Simulation summary

* SrGaP (Pnma), Cl<sub>P</sub>, 1 in 8: MACE-MPA-0 (machine-learned potential) substitution energy -1.0 eV
* W3P (C2), Te substituting for P, 1 in 8: DFT (LDA) (remark: doubtful: it includes the strain energy of another functional's geometry) substitution energy 4.6 eV
* RuCu3Al8 (Pm-3m), Zn substituting for Cu, 1 in 6: rev-vdW-DF2 (remark: doubtful: it includes the strain energy of another functional's geometry) substitution energy 0.5 eV
* TiRuAl<sub>5</sub> (P4/mmm), Hf<sub>Ti</sub>, 1 in 4: DFT-r2SCAN substitution energy -0.1 eV